First-principles data

Compound, Symmetry, Theory, Remark, Result
Sb6O13, Imm2, DFT (PBEsol), -, volume 14.5 Å³ per atom
orthorhombic CuMn2F6, Pca21, r2SCAN+U, -, energy of formation -2.57 eV per atom
trigonal U2ON2, P3m1, DFT (r2SCAN), -, density 12.18 g/cm³; energy above competing phases 63 meV/atom; cohesive energy 6.84 eV/atom; states at Fermi level 0.61 per eV per atom
rhombohedral NbSeI, R3m, r2SCAN+rVV10, the magnetic order is undecided, net moment 0.17 μB per atom
zircon-type LuAsO4, -, hybrid DFT (HSE06), -, calculated band gap 5.95 eV
Na4TlI5, I4/m, r2SCAN+rVV10, -, energy of formation -1.30 eV per atom
tetragonal RaBaCoF6, I4mm, DFT (r2SCAN), -, energy of formation -3.52 eV per atom
PbFCl-type LaSeF, -, DFT (PBE), -, volume 20.9 Å³ per atom